According to HISS, the (100) surface of Mg2ZnN2 [C2/m] (4.6 Å film) has a calculated band gap of 0.8 eV.